Relaxed structures from a DFT study of atomic I adsorbed on Ru(0001) precovered with 1.9 chd per nm²

They can include metastable forms and reference structures, such as a clean host or a free molecule. Learned potentials proposed many of the starting structures, and made any amorphous part.

A slab (C18H24IRu100), relaxed in rev-vdW-DF2 with the first 50 atoms held:
143
Lattice="13.5531 0 0 -6.7765 11.7373 0 0 0 22.5" pbc="T T F"
Ru 0 1.565 6
Ru 2.711 1.565 6
Ru 5.421 1.565 6
Ru 8.132 1.565 6
Ru 10.842 1.565 6
Ru -1.355 3.912 6
Ru 1.355 3.912 6
Ru 4.066 3.912 6
Ru 6.777 3.912 6
Ru 9.487 3.912 6
Ru -2.711 6.26 6
Ru 0 6.26 6
Ru 2.711 6.26 6
Ru 5.421 6.26 6
Ru 8.132 6.26 6
Ru -4.066 8.607 6
Ru -1.355 8.607 6
Ru 1.355 8.607 6
Ru 4.066 8.607 6
Ru 6.776 8.607 6
Ru -5.421 10.955 6
Ru -2.711 10.955 6
Ru 0 10.955 6
Ru 2.711 10.955 6
Ru 5.421 10.955 6
Ru 1.355 0.782 8.138
Ru 4.066 0.782 8.138
Ru 6.777 0.782 8.138
Ru 9.487 0.782 8.138
Ru 12.198 0.782 8.138
Ru 0 3.13 8.138
Ru 2.711 3.13 8.138
Ru 5.421 3.13 8.138
Ru 8.132 3.13 8.138
Ru 10.843 3.13 8.138
Ru -1.355 5.477 8.138
Ru 1.355 5.477 8.138
Ru 4.066 5.477 8.138
Ru 6.777 5.477 8.138
Ru 9.487 5.477 8.138
Ru -2.711 7.825 8.138
Ru 0 7.825 8.138
Ru 2.711 7.825 8.138
Ru 5.421 7.825 8.138
Ru 8.132 7.825 8.138
Ru -4.066 10.172 8.138
Ru -1.355 10.172 8.138
Ru 1.355 10.172 8.138
Ru 4.066 10.172 8.138
Ru 6.777 10.172 8.138
Ru 0.007 1.56 10.261
Ru 2.715 1.57 10.266
Ru 5.418 1.565 10.274
Ru 8.129 1.563 10.267
Ru 10.837 1.568 10.267
Ru -1.36 3.916 10.281
Ru 1.362 3.915 10.278
Ru 4.061 3.917 10.266
Ru 6.774 3.913 10.303
Ru 9.488 3.91 10.279
Ru -2.717 6.253 10.262
Ru 0 6.263 10.28
Ru 2.717 6.258 10.256
Ru 5.419 6.264 10.277
Ru 8.134 6.26 10.262
Ru -4.071 8.599 10.282
Ru -1.349 8.608 10.267
Ru 1.357 8.598 10.279
Ru 4.064 8.602 10.277
Ru 6.774 8.598 10.267
Ru -5.431 10.951 10.264
Ru -2.706 10.96 10.284
Ru -0.003 10.962 10.261
Ru 2.704 10.959 10.28
Ru 5.418 10.968 10.263
Ru 6.799 0.77 12.322
Ru 5.426 3.134 12.341
Ru 8.125 3.131 12.341
Ru -0.005 3.179 12.311
Ru -1.345 5.473 12.319
Ru 1.358 5.488 12.33
Ru 4.033 5.472 12.326
Ru 6.777 5.471 12.34
Ru 9.483 5.501 12.321
Ru -2.71 7.805 12.349
Ru 2.69 7.806 12.328
Ru 4.024 10.139 12.312
Ru -4.057 10.172 12.302
Ru -1.328 10.171 12.346
Ru 1.373 10.174 12.321
Ru 9.488 0.732 12.378
Ru 1.365 0.82 12.371
Ru 4.102 0.78 12.399
Ru 12.159 0.777 12.372
Ru 2.663 3.155 12.374
Ru 10.826 3.168 12.401
Ru 0.026 7.81 12.369
Ru 5.391 7.795 12.4
Ru 8.165 7.854 12.377
Ru 6.796 10.145 12.366
C 1.824 1.301 14.447
H 5.213 2.954 14.376
H 8.395 3.069 14.381
H 6.708 5.758 14.383
C 6.968 9.518 14.445
C 2.983 0.429 14.489
C 10.07 0.497 14.468
C 11.5 0.93 14.451
C 11.69 2.366 14.495
C 2.151 2.759 14.46
C 8.068 8.506 14.459
C 5.635 8.95 14.487
C 4.322 0.931 14.581
C 10.595 3.287 14.581
C 5.401 7.538 14.582
I -1.36 8.599 14.612
H -0.858 2.745 14.724
H 1.268 3.369 14.718
H -4.519 8.969 14.719
H 4.795 9.622 14.713
H -3.957 11.104 14.719
H 3.198 11.167 14.73
H 5.073 0.188 14.872
H 10.875 4.306 14.873
H 4.382 7.26 14.873
H 12.24 0.328 15
H 0.939 0.954 15.002
H 7.11 10.457 15
C 4.58 2.336 15.092
C 9.245 2.823 15.096
C 6.49 6.615 15.098
H 8.161 0.966 15.408
C 9.202 1.33 15.414
C 3.302 3.109 15.407
H 3.495 4.194 15.399
H 8.642 6.63 15.403
C 7.798 7.338 15.411
H 5.236 2.283 15.982
H 8.97 3.421 15.986
H 6.117 6.077 15.991
H 9.591 1.186 16.445
H 2.983 2.843 16.438
H 7.727 7.75 16.44

A slab (C18H24IRu100), relaxed in rev-vdW-DF2 with the first 50 atoms held:
143
Lattice="13.5531 0 0 -6.7765 11.7373 0 0 0 22.5" pbc="T T F"
Ru 0 1.565 6
Ru 2.711 1.565 6
Ru 5.421 1.565 6
Ru 8.132 1.565 6
Ru 10.842 1.565 6
Ru -1.355 3.912 6
Ru 1.355 3.912 6
Ru 4.066 3.912 6
Ru 6.777 3.912 6
Ru 9.487 3.912 6
Ru -2.711 6.26 6
Ru 0 6.26 6
Ru 2.711 6.26 6
Ru 5.421 6.26 6
Ru 8.132 6.26 6
Ru -4.066 8.607 6
Ru -1.355 8.607 6
Ru 1.355 8.607 6
Ru 4.066 8.607 6
Ru 6.776 8.607 6
Ru -5.421 10.955 6
Ru -2.711 10.955 6
Ru 0 10.955 6
Ru 2.711 10.955 6
Ru 5.421 10.955 6
Ru 1.355 0.782 8.138
Ru 4.066 0.782 8.138
Ru 6.777 0.782 8.138
Ru 9.487 0.782 8.138
Ru 12.198 0.782 8.138
Ru 0 3.13 8.138
Ru 2.711 3.13 8.138
Ru 5.421 3.13 8.138
Ru 8.132 3.13 8.138
Ru 10.843 3.13 8.138
Ru -1.355 5.477 8.138
Ru 1.355 5.477 8.138
Ru 4.066 5.477 8.138
Ru 6.777 5.477 8.138
Ru 9.487 5.477 8.138
Ru -2.711 7.825 8.138
Ru 0 7.825 8.138
Ru 2.711 7.825 8.138
Ru 5.421 7.825 8.138
Ru 8.132 7.825 8.138
Ru -4.066 10.172 8.138
Ru -1.355 10.172 8.138
Ru 1.355 10.172 8.138
Ru 4.066 10.172 8.138
Ru 6.777 10.172 8.138
Ru 2.707 6.266 10.239
Ru -4.063 8.606 10.242
Ru -0.002 1.566 10.262
Ru 2.71 1.571 10.28
Ru 5.419 1.566 10.264
Ru 8.124 1.579 10.279
Ru 10.842 1.566 10.25
Ru -1.363 3.903 10.284
Ru 1.346 3.918 10.267
Ru 4.044 3.903 10.286
Ru 6.779 3.911 10.284
Ru 9.495 3.911 10.259
Ru 0.007 6.246 10.289
Ru -2.713 6.259 10.279
Ru 5.426 6.267 10.282
Ru 8.132 6.264 10.278
Ru -1.368 8.608 10.281
Ru 1.353 8.602 10.27
Ru 4.059 8.61 10.28
Ru 6.773 8.596 10.257
Ru -5.436 10.941 10.28
Ru 5.428 10.949 10.278
Ru -2.714 10.964 10.281
Ru -0.004 10.969 10.281
Ru 2.71 10.952 10.274
Ru 1.354 0.747 12.308
Ru 4.076 0.792 12.329
Ru 6.74 0.812 12.328
Ru 9.499 0.766 12.321
Ru 12.209 0.785 12.31
Ru 5.411 3.118 12.326
Ru -1.369 5.498 12.313
Ru 4.088 5.495 12.325
Ru 6.743 5.47 12.303
Ru 9.487 5.475 12.336
Ru -2.723 7.777 12.318
Ru -0.031 7.823 12.334
Ru 2.732 7.834 12.316
Ru 5.377 7.843 12.348
Ru -4.059 10.185 12.324
Ru -1.361 10.199 12.345
Ru 1.367 10.167 12.344
Ru 4.036 10.179 12.309
Ru 0.003 3.08 12.352
Ru 2.697 3.086 12.444
Ru 6.725 10.177 12.448
Ru 10.885 3.107 12.477
Ru 8.091 3.165 12.456
Ru 1.351 5.512 12.46
Ru 8.158 7.799 12.464
H 9.459 0.43 14.191
H 4.331 5.59 14.233
H -3.752 10.309 14.202
C 1.332 3.497 14.34
C 9.032 4.08 14.367
C 6.409 8.881 14.362
H 0.491 2.78 14.489
C 10.429 3.671 14.527
C 1.023 4.916 14.509
H 8.813 5.154 14.534
C 7.455 7.871 14.517
H 5.364 8.541 14.526
C 10.757 2.28 14.572
C 2.669 3.015 14.615
C 7.974 3.128 14.623
C 2.095 5.865 14.556
C -4.726 8.276 14.56
I -0.03 9.401 14.607
C 6.707 10.273 14.617
C 9.686 1.268 14.946
H 2.744 1.962 14.91
H 11.756 2.037 14.946
H 7.012 3.555 14.928
H -2.419 4.416 14.91
H 0.026 5.193 14.866
H 1.826 6.868 14.899
H 7.155 6.887 14.892
H -4.013 7.527 14.919
C -4.38 9.703 14.95
H 5.856 10.891 14.926
C 3.48 5.402 14.977
H 7.557 1.129 15.327
H -5.315 11.621 15.328
C 8.359 1.884 15.393
H 4.596 3.589 15.397
C 3.551 3.941 15.424
C -5.575 10.55 15.392
H 10.089 0.621 15.749
H 3.83 6.064 15.793
H -3.627 9.665 15.76
H 8.449 2.161 16.464
H 3.224 3.886 16.484
H -5.775 10.336 16.462

A slab (C18H24IRu100), relaxed in rev-vdW-DF2 with the first 50 atoms held:
143
Lattice="13.5531 0 0 -6.7765 11.7373 0 0 0 22.5" pbc="T T F"
Ru 0 1.565 6
Ru 2.711 1.565 6
Ru 5.421 1.565 6
Ru 8.132 1.565 6
Ru 10.842 1.565 6
Ru -1.355 3.912 6
Ru 1.355 3.912 6
Ru 4.066 3.912 6
Ru 6.777 3.912 6
Ru 9.487 3.912 6
Ru -2.711 6.26 6
Ru 0 6.26 6
Ru 2.711 6.26 6
Ru 5.421 6.26 6
Ru 8.132 6.26 6
Ru -4.066 8.607 6
Ru -1.355 8.607 6
Ru 1.355 8.607 6
Ru 4.066 8.607 6
Ru 6.776 8.607 6
Ru -5.421 10.955 6
Ru -2.711 10.955 6
Ru 0 10.955 6
Ru 2.711 10.955 6
Ru 5.421 10.955 6
Ru 1.355 0.782 8.138
Ru 4.066 0.782 8.138
Ru 6.777 0.782 8.138
Ru 9.487 0.782 8.138
Ru 12.198 0.782 8.138
Ru 0 3.13 8.138
Ru 2.711 3.13 8.138
Ru 5.421 3.13 8.138
Ru 8.132 3.13 8.138
Ru 10.843 3.13 8.138
Ru -1.355 5.477 8.138
Ru 1.355 5.477 8.138
Ru 4.066 5.477 8.138
Ru 6.777 5.477 8.138
Ru 9.487 5.477 8.138
Ru -2.711 7.825 8.138
Ru 0 7.825 8.138
Ru 2.711 7.825 8.138
Ru 5.421 7.825 8.138
Ru 8.132 7.825 8.138
Ru -4.066 10.172 8.138
Ru -1.355 10.172 8.138
Ru 1.355 10.172 8.138
Ru 4.066 10.172 8.138
Ru 6.777 10.172 8.138
Ru 0.009 1.566 10.257
Ru 2.716 1.572 10.262
Ru 5.419 1.566 10.271
Ru 8.133 1.564 10.264
Ru 10.838 1.568 10.266
Ru -1.359 3.917 10.281
Ru 1.362 3.914 10.278
Ru 4.062 3.919 10.265
Ru 6.777 3.907 10.298
Ru 9.489 3.916 10.283
Ru -2.716 6.257 10.262
Ru -0.001 6.263 10.279
Ru 2.72 6.259 10.257
Ru 5.42 6.258 10.25
Ru 8.129 6.278 10.288
Ru -4.075 8.597 10.299
Ru -1.349 8.606 10.268
Ru 1.358 8.598 10.276
Ru 4.072 8.593 10.286
Ru 6.761 8.608 10.271
Ru -5.425 10.953 10.264
Ru -2.708 10.955 10.276
Ru 0 10.965 10.257
Ru 2.708 10.957 10.278
Ru 5.421 10.966 10.277
Ru 6.804 0.772 12.317
Ru 5.426 3.122 12.334
Ru 8.129 3.119 12.336
Ru -0.003 3.182 12.312
Ru -1.346 5.473 12.321
Ru 1.359 5.488 12.329
Ru 4.034 5.484 12.324
Ru 6.774 5.457 12.331
Ru 9.495 5.496 12.322
Ru 2.692 7.814 12.328
Ru 4.024 10.139 12.312
Ru -4.048 10.19 12.302
Ru -1.322 10.171 12.341
Ru 1.371 10.175 12.316
Ru 6.796 10.197 12.346
Ru 9.497 0.724 12.38
Ru 1.37 0.816 12.367
Ru 4.103 0.772 12.396
Ru 12.171 0.774 12.363
Ru 2.668 3.155 12.373
Ru 10.822 3.162 12.403
Ru -2.702 7.812 12.352
Ru 0.027 7.808 12.368
Ru 5.372 7.8 12.476
Ru 8.151 7.861 12.45
H 6.773 5.198 14.236
C 7.139 8.837 14.346
C 10.139 0.428 14.448
C 11.56 0.89 14.447
C 1.855 1.268 14.441
H 5.222 2.951 14.359
H 8.42 2.967 14.404
C 3.026 0.407 14.476
C 11.725 2.328 14.489
C 2.17 2.729 14.459
C 5.751 8.411 14.522
H 7.345 9.924 14.492
C 4.36 0.921 14.575
C 10.61 3.228 14.584
C 5.447 7.015 14.584
C 8.212 7.91 14.624
I -1.332 8.62 14.615
H -0.831 2.726 14.72
H 1.281 3.329 14.724
H -3.901 11.075 14.699
H 3.297 11.089 14.696
H 5.121 0.187 14.861
H 10.875 4.248 14.887
H 4.441 6.761 14.932
H -4.386 8.354 14.918
H 5.027 9.15 14.879
H 12.308 0.3 14.998
H 0.982 0.911 15.011
C 6.53 6.028 14.988
C 4.603 2.328 15.084
C 9.275 2.731 15.113
H 8.223 0.85 15.401
C 9.258 1.231 15.411
C 3.317 3.085 15.406
H 3.498 4.172 15.404
H 8.661 5.943 15.39
C 7.841 6.681 15.427
H 6.132 5.393 15.803
H 5.268 2.285 15.968
H 9.004 3.307 16.019
H 9.652 1.078 16.438
H 3.005 2.809 16.436
H 7.738 6.988 16.489

A slab (C18H24IRu100), relaxed in rev-vdW-DF2 with the first 50 atoms held:
143
Lattice="13.5531 0 0 -6.7765 11.7373 0 0 0 22.5" pbc="T T F"
Ru 0 1.565 6
Ru 2.711 1.565 6
Ru 5.421 1.565 6
Ru 8.132 1.565 6
Ru 10.842 1.565 6
Ru -1.355 3.912 6
Ru 1.355 3.912 6
Ru 4.066 3.912 6
Ru 6.777 3.912 6
Ru 9.487 3.912 6
Ru -2.711 6.26 6
Ru 0 6.26 6
Ru 2.711 6.26 6
Ru 5.421 6.26 6
Ru 8.132 6.26 6
Ru -4.066 8.607 6
Ru -1.355 8.607 6
Ru 1.355 8.607 6
Ru 4.066 8.607 6
Ru 6.776 8.607 6
Ru -5.421 10.955 6
Ru -2.711 10.955 6
Ru 0 10.955 6
Ru 2.711 10.955 6
Ru 5.421 10.955 6
Ru 1.355 0.782 8.138
Ru 4.066 0.782 8.138
Ru 6.777 0.782 8.138
Ru 9.487 0.782 8.138
Ru 12.198 0.782 8.138
Ru 0 3.13 8.138
Ru 2.711 3.13 8.138
Ru 5.421 3.13 8.138
Ru 8.132 3.13 8.138
Ru 10.843 3.13 8.138
Ru -1.355 5.477 8.138
Ru 1.355 5.477 8.138
Ru 4.066 5.477 8.138
Ru 6.777 5.477 8.138
Ru 9.487 5.477 8.138
Ru -2.711 7.825 8.138
Ru 0 7.825 8.138
Ru 2.711 7.825 8.138
Ru 5.421 7.825 8.138
Ru 8.132 7.825 8.138
Ru -4.066 10.172 8.138
Ru -1.355 10.172 8.138
Ru 1.355 10.172 8.138
Ru 4.066 10.172 8.138
Ru 6.777 10.172 8.138
Ru 4.067 3.91 10.241
Ru 2.71 10.959 10.25
Ru -0.012 1.564 10.286
Ru 2.72 1.577 10.284
Ru 5.434 1.561 10.278
Ru 8.139 1.562 10.276
Ru 10.834 1.568 10.264
Ru -1.359 3.923 10.28
Ru 1.363 3.914 10.271
Ru 6.777 3.93 10.288
Ru 9.489 3.917 10.266
Ru -2.71 6.262 10.251
Ru 0 6.254 10.257
Ru 2.722 6.262 10.277
Ru 5.419 6.265 10.258
Ru 8.129 6.256 10.281
Ru -4.067 8.609 10.275
Ru -1.341 8.604 10.276
Ru 1.352 8.605 10.288
Ru 4.074 8.6 10.283
Ru 6.78 8.613 10.28
Ru -5.424 10.959 10.27
Ru -2.699 10.953 10.28
Ru 0.004 10.957 10.262
Ru 5.428 10.977 10.276
Ru 1.368 0.808 12.34
Ru 4.098 0.771 12.345
Ru 6.782 0.77 12.324
Ru 0.047 3.143 12.302
Ru 5.437 3.114 12.326
Ru 8.127 3.133 12.316
Ru 10.845 3.143 12.341
Ru 2.685 3.168 12.316
Ru 1.364 5.478 12.334
Ru 9.499 5.458 12.318
Ru -2.728 7.822 12.323
Ru 2.726 7.853 12.303
Ru 8.152 7.852 12.312
Ru 4.068 10.148 12.322
Ru 6.779 10.146 12.322
Ru -4.075 10.167 12.346
Ru -1.309 10.187 12.322
Ru 1.352 10.188 12.319
Ru 12.229 0.817 12.441
Ru 6.82 5.511 12.447
Ru 5.463 7.856 12.352
Ru 9.443 0.766 12.486
Ru -1.377 5.465 12.465
Ru 4.041 5.468 12.467
Ru 0.056 7.839 12.45
H 5.405 2.784 14.2
H -2.984 8.093 14.183
H 4.064 9.889 14.235
C 11.249 1.786 14.344
C 5.848 6.437 14.36
C 0.36 6.56 14.365
C 9.859 1.372 14.528
H 11.464 2.868 14.49
C -0.711 5.575 14.527
C 4.451 6.034 14.518
H 1.393 6.189 14.527
H 6.075 7.513 14.525
I 2.75 0.001 14.608
C 12.32 0.851 14.607
C 4.118 4.643 14.557
C 6.906 5.484 14.616
C -2.071 6.017 14.554
C 0.095 7.958 14.617
C 2.766 11.718 14.595
H -0.274 1.294 14.897
H 9.147 2.121 14.885
C 5.182 3.631 14.946
H 3.113 4.397 14.915
H -0.438 4.59 14.918
H -2.805 5.287 14.913
H 7.865 5.914 14.927
H 3.749 6.784 14.897
C -2.383 7.456 14.932
H 0.959 8.562 14.919
C 3.845 10.724 14.989
H 1.761 11.473 14.951
H 7.305 3.488 15.343
H -1.402 9.35 15.317
H 5.981 10.608 15.347
C 6.508 4.248 15.395
C -1.171 8.272 15.384
C 5.173 11.358 15.408
H -3.146 7.439 15.733
H 4.771 2.994 15.753
H 3.453 10.097 15.813
H 6.412 4.534 16.463
H -0.985 8.052 16.456
H 5.095 11.657 16.474
